DFT results

compound, symmetry, case, theory, remark, ¹⁷⁷Hf Fermi contact hyperfine interaction [MHz], axial part (A∥ − A_iso)/2 of the ¹⁷⁷Hf hyperfine tensor [MHz]
baddeleyite-type HfO₂, -, "zirconium dopant on a hafnium site complexed with a nitrogen dopant on an oxygen site, charge +2, spin 1/2, on the O site with 3 Hf at a mean 2.08 Å, about C1 symmetry, nucleus: Hf with 7 O at 2.03 to 2.26 Å, 3.1 Å from the atom with the most spin", r2SCAN on HSE06 geometries, the isotropic part lacks core polarization, 26.1, 2.58
HfO₄Zr, "Pc, No. 7", "oxygen vacancy complexed with a tantalum dopant on a hafnium site, polar orthorhombic phase, Hf and Zr in alternate (001) planes, charge -2, spin 1/2, on the O site with 1 Hf and 2 Zr at a mean 2.11 Å, about C1 symmetry, nucleus: Hf with 7 O at 2.05 to 2.27 Å, 3.45 Å from the atom with the most spin", r2SCAN on HSE06 geometries, hardly checked against measurements for such a metal; the isotropic part lacks core polarization, 5.83, 0.16